{"compound": "MgPtAs", "space_group": "F-43m", "method": "DFT (r2SCAN)", "N(E_F) with SOC [per eV per atom]": 0.41}
{"compound": "CuAsTe", "space_group": "C2/m", "method": "DFT (r2SCAN)", "N(E_F) with SOC [per eV per atom]": 0.35}
{"compound": "TiNi4Pt3", "space_group": "I4/mmm", "method": "DFT (r2SCAN)", "N(E_F) with SOC [per eV per atom]": 0.65, "atomization energy per atom with SOC [eV per atom]": 5.16}
{"compound": "NiAuSn6", "space_group": "R-3", "method": "DFT (r2SCAN)", "N(E_F) with SOC [per eV per atom]": 0.42}
{"compound": "ordered Hf2Sn0.5Si0.5", "space_group": "P4/mcc", "method": "DFT (r2SCAN)", "N(E_F) with SOC [per eV per atom]": 0.37}
{"compound": "Sc2Ti3TaN6", "space_group": "C2/m", "method": "DFT (r2SCAN)", "N(E_F) with SOC [per eV per atom]": 0.31, "atomization energy per atom with SOC [eV per atom]": 6.75}
{"compound": "Rb2MgTlSb2", "space_group": "Ibam", "method": "r2SCAN+rVV10", "N(E_F) with SOC [per eV per atom]": 0.14}
{"compound": "Hf2CuAg3", "space_group": "P4mm", "method": "DFT (r2SCAN)", "N(E_F) with SOC [per eV per atom]": 0.31}